* [Ru(C₂O₄)(OH)(H₂O)₃] in water, octahedral, doublet, ligand bound by 2 carboxyl O; ligand, in any protonation state: oxalate: B3LYP-D4/C-PCM with no outer waters shortest Ru–ligand bond distance among the carboxyl O donors 2.026 angstrom, greatest interatomic distance between ruthenium and a carboxyl oxygen bonded to it 2.037 angstrom, length of the Ru–O(H) bond 1.929 angstrom, shortest ruthenium–water bond length 2.119 angstrom, longest Ru–O(H2O) bond 2.133 angstrom